HfO2(001) (monoclinic, clean surface), C atom (in C3H9Si; bonded to 3 H and Si; C-Si 1.86 Å; one of 2 alike) of reacted SiHMe3 (split into C3H9Si (on Hf and O) and H (on Hf)), adsorbate coverage of 0.95 per nm² / HSE06 ΔSCF on r2SCAN+rVV10 geometries (remark: its lab check passed, but had no case like this; the surface is metastable, as it has a lower form; other products may be lower) / C 1s core ionization energy (relative to the vacuum level of the surface with no adsorbate, calibrated using one experimental peak) 289.68 eV
F-terminated amorphous SiO2 (4.1 F nm⁻²), C atom (bonded to 2 H and 2 C) of intact adsorbed (3-aminopropyl)triethoxysilane, adsorbate coverage of 0.69 per nm² / HSE06 ΔSCF on r2SCAN+rVV10 geometries (remark: its lab check passed, but had no case like this; one small patch, and a learned potential made the glass; the surface is metastable, as it has a lower form) / C 1s core ionization energy (relative to the vacuum level of the surface with no adsorbate, calibrated using one experimental peak) 290.76 eV